Calculations on PtI2 in P-1, No. 2 with PBEsol yield a cell parameter a of 6.730 Å, a b-axis length of 6.886 Å and a cell parameter along the c axis of 8.615 Å.